First-principles data

the second intermediate in the aqueous cleavage of the B-N bond of B(NH2)2-NHB(NH2)2 (a cluster model of boron nitride) by HF, 3 further explicit waters, etchant at 1 mol/L, associative path; at this point: adduct | ωB97M-V/SMD//B3LYP-D4 | B-N Wiberg bond order (bond to the leaving group): 0.69 | intrinsic atomic orbital charge on the central B: 0.87 e | intrinsic atomic orbital charge on the leaving N: -0.73 e | B-F Wiberg bond order (new bond): 0.72
fourth intermediate in the aqueous cleavage of the B-N bond of B(NH2)(OH)-NHB(NH2)2 (a cluster model of boron nitride) by water, 3 further explicit waters, in pure water, associative path; at this point: adduct | ωB97M-V/SMD//B3LYP-D4 | B-N Wiberg bond order (bond to the leaving group): 0.55 | intrinsic atomic orbital charge on the central B: 0.83 e | intrinsic atomic orbital charge on the leaving N: -0.72 e